We ran rev-vdW-DF2 on the band of the symmetric Hf-Cl stretch of Cl bonded to Hf (one mode per cell) at the reacting site after the step O-H* + HfCl4 → O-HfCl3* + HCl on dehydrated amorphous SiO2 with strained, exposed Si and a free OH density of 1.4 nm⁻² (supercell cross-section 1.5 nm²) (remark: one small patch, and a learned potential made the glass; the product may have lower forms) and found that its average length of the stretching bonds is 2.328 angstrom.
We ran rev-vdW-DF2 on the band of the Ge-H stretch of GeH bonded to Ge and two Si (one mode per cell) at the reacting site after the step PH3(g) → PH2* + H* (at the two atoms of one dimer (bare Ge and bare Ge)) on bare Si(001)-2×1 (supercell cross-section 2.4 nm²) (remark: the product may have lower forms) and found that its average length of the stretching bonds is 1.552 angstrom.